{"compound": "monoclinic (P21/c) Hf0.5Zr0.5O2 with Y on 9.38% of the cation sites and P on 9.38% of the cation sites", "system": "stress-free, one quasi-random Hf13Zr13Y3P3O64 cell", "method": "DFT-PBEsol", "remark": "a more distorted form of the stress-free monoclinic phase is lower", "average low-frequency dielectric constant at constant strain": 19.2, "minimum principal value of the static relative permittivity tensor at fixed strain": 17.2, "intermediate principal value of the clamped static dielectric tensor": 18.2, "highest principal static relative permittivity at constant strain": 22.1}
{"compound": "tetragonal (P42/nmc) Hf0.5Zr0.5O2 with Gd on 6.25% of the cation sites, Sc on 6.25% of the cation sites and compensating vacancies on 3.12% of the O sites", "system": "stress-free, one quasi-random Hf14Zr14Gd2Sc2O62 cell", "method": "DFT (LDA)", "remark": "the same calculation in r2SCAN+rVV10 missed its lab check", "average low-frequency dielectric constant at constant strain": 32.9, "minimum principal value of the static relative permittivity tensor at fixed strain": 22.7, "intermediate principal value of the clamped static dielectric tensor": 36.7, "highest principal static relative permittivity at constant strain": 39.3}